Computed values

compound	space group	method	result
C21H14F2O2	No. 2	r2SCAN+rVV10	nearest neighbours (C–H) 1.08 Å; nearest neighbours (C–O) 1.24 Å; nearest neighbours (C–F) 1.34 Å; nearest neighbours (C–C) 1.35 Å
ZrPd6Sn	P4/mmm	DFT-r2SCAN	nearest neighbours (Pd–Pd) 2.81 Å; nearest neighbours (Zr–Pd) 2.81 Å; nearest neighbours (Pd–Sn) 2.83 Å
Zn2Sr5	No. 15	DFT-r2SCAN	nearest neighbours (Sr–Zn) 3.27 Å
VInCsBr6	No. 149	r2SCAN+U+rVV10	nearest neighbours (V–Br) 2.64 Å; nearest neighbours (In–Br) 2.69 Å; nearest neighbours (Cs–Br) 3.56 Å
InSb2O4Br	No. 123	DFT-r2SCAN	nearest neighbours (Sb–O) 2.15 Å; nearest neighbours (In–O) 2.30 Å; nearest neighbours (Sb–Br) 3.40 Å
CuYS2	No. 166	r2SCAN+rVV10	nearest neighbours (Cu–S) 2.11 Å; nearest neighbours (Y–S) 2.73 Å
Mg4CsSb2As	No. 123	r2SCAN+rVV10	nearest neighbours (Mg–Sb) 2.79 Å; nearest neighbours (Mg–As) 2.85 Å; nearest neighbours (Cs–Sb) 4.02 Å
Pd2SrSb	No. 166	DFT-r2SCAN	nearest neighbours (Pd–Sb) 2.71 Å; nearest neighbours (Sr–Pd) 3.08 Å
Ni3As2O8	No. 64	r2SCAN+U	nearest neighbours (As–O) 1.69 Å; nearest neighbours (Ni–O) 2.01 Å
Sn4Co4Ca3	No. 217	DFT-r2SCAN	nearest neighbours (Co–Sn) 2.47 Å; nearest neighbours (Ca–Sn) 3.18 Å
BaSrFe2O6	P4/mmm	r2SCAN+U	nearest neighbours (Fe–O) 1.92 Å; nearest neighbours (Sr–O) 2.71 Å; nearest neighbours (Ba–O) 2.76 Å
RbAtF	I4/mmm	r2SCAN+rVV10	nearest neighbours (At–F) 2.65 Å; nearest neighbours (Rb–F) 2.70 Å